Computed values

- ZrWTi3C5 (R3m, No. 160), W_Zr⁰, 40-atom cell: r2SCAN mean outward relaxation of the nearest neighbours around the defect -0.082 Å, maximum atomic displacement in the host lattice 0.083 Å
- Ti4NbC3N2 (R-3m), neutral Nb vacancy, 40-atom cell: r2SCAN mean outward relaxation of the nearest neighbours around the defect 0.038 Å, maximum atomic displacement in the host lattice 0.069 Å
- Ca2Au2PSb (P3m1, No. 156), V_P⁰, 24-atom cell: r2SCAN mean outward relaxation of the nearest neighbours around the defect 0.063 Å, maximum atomic displacement in the host lattice 0.066 Å
- CoGa2Al6 (P31m, No. 157), V_Ga⁰, 54-atom cell: r2SCAN mean outward relaxation of the nearest neighbours around the defect -0.140 Å, maximum atomic displacement in the host lattice 0.204 Å
- Hf4NbC2N3 (Cm, No. 8), V_Hf⁰ (site 2 of 4), 30-atom cell: r2SCAN mean outward relaxation of the nearest neighbours around the defect 0.115 Å, maximum atomic displacement in the host lattice 0.156 Å
- Hf2Zr2Al3 (Cmmm, No. 65), V_Zr⁰, 28-atom cell: r2SCAN mean outward relaxation of the nearest neighbours around the defect 0.023 Å, maximum atomic displacement in the host lattice 0.096 Å
- VMoF6 (R-3, No. 148), Vac_Mo⁰, 32-atom cell: HSE06 mean outward relaxation of the nearest neighbours around the defect 0.179 Å, maximum atomic displacement in the host lattice 0.221 Å
- Mn4AlGe (Pmc21, No. 26), Ge_Mn⁰ (next to 3 Al, 2 Ge and 7 Mn), 24-atom cell: r2SCAN mean outward relaxation of the nearest neighbours around the defect 0.011 Å, maximum atomic displacement in the host lattice 0.241 Å
- Y2VIr3 (R-3m, No. 166), Y_Ir⁰, 24-atom cell: r2SCAN mean outward relaxation of the nearest neighbours around the defect 0.084 Å, maximum atomic displacement in the host lattice 0.145 Å
- BaPtZn (P63/mmc), neutral Zn-on-Pt antisite, 36-atom cell: r2SCAN mean outward relaxation of the nearest neighbours around the defect 0.030 Å, maximum atomic displacement in the host lattice 0.071 Å
- Si7GeSn6 (Imm2), neutral Sn vacancy (site 2 of 6), 28-atom cell: r2SCAN mean outward relaxation of the nearest neighbours around the defect -0.782 Å, maximum atomic displacement in the host lattice 2.477 Å
- Ga3Al3PAs5 (Pmm2, No. 25), V_Ga⁰ (next to 3 As and 1 P), 24-atom cell: PBEsol mean outward relaxation of the nearest neighbours around the defect -0.226 Å, maximum atomic displacement in the host lattice 0.350 Å
- TaNb2Ir (P42/mmc, No. 131), Ir_Ta⁰, 32-atom cell: r2SCAN mean outward relaxation of the nearest neighbours around the defect -0.009 Å, maximum atomic displacement in the host lattice 0.056 Å
- CoNi2AgAl4 (P4/mmm, No. 123), V_Co⁰, 32-atom cell: r2SCAN mean outward relaxation of the nearest neighbours around the defect -0.065 Å, maximum atomic displacement in the host lattice 0.066 Å
- Ti8C3N5 (P-1, No. 2), V_N⁰ (site 1 of 3), 32-atom cell: r2SCAN mean outward relaxation of the nearest neighbours around the defect 0.061 Å, maximum atomic displacement in the host lattice 0.072 Å
- CdZn2S3 (Cm, No. 8), V_Cd⁰ (site 1 of 2), 36-atom cell: r2SCAN mean outward relaxation of the nearest neighbours around the defect -0.184 Å, maximum atomic displacement in the host lattice 0.267 Å
- K4PtP2 (R-3m, No. 166), V_P⁰, 28-atom cell: r2SCAN mean outward relaxation of the nearest neighbours around the defect -0.239 Å, maximum atomic displacement in the host lattice 0.441 Å
- MnCo3Se4 (P-43m, No. 215), Se_Co⁰, 32-atom cell: r2SCAN mean outward relaxation of the nearest neighbours around the defect 0.417 Å, maximum atomic displacement in the host lattice 0.419 Å
- ordered Mg0.5Zn0.5O (Cmmm, No. 65), V_Zn⁰ (site 2 of 2), 24-atom cell: r2SCAN mean outward relaxation of the nearest neighbours around the defect 0.125 Å, maximum atomic displacement in the host lattice 0.153 Å
- Y5PdAl4 (P4/mmm, No. 123), Y_Al⁰ (8-fold site), 40-atom cell: r2SCAN mean outward relaxation of the nearest neighbours around the defect 0.128 Å, maximum atomic displacement in the host lattice 0.230 Å
- InGaAlP3 (P21, No. 4), V_Ga⁰, 24-atom cell: r2SCAN mean outward relaxation of the nearest neighbours around the defect -0.088 Å, maximum atomic displacement in the host lattice 0.216 Å
- Ti2WIn (P4/mmm, No. 123), Ti_In⁰, 32-atom cell: r2SCAN mean outward relaxation of the nearest neighbours around the defect -0.044 Å, maximum atomic displacement in the host lattice 0.104 Å
- MgNi2In (P4/mmm, No. 123), Mg_Ni⁰, 32-atom cell: r2SCAN mean outward relaxation of the nearest neighbours around the defect 0.109 Å, maximum atomic displacement in the host lattice 0.114 Å
- La2Pt4GaAl3 (P-4m2, No. 115), V_Al⁰ (5-fold site), 40-atom cell: r2SCAN mean outward relaxation of the nearest neighbours around the defect -0.015 Å, maximum atomic displacement in the host lattice 0.321 Å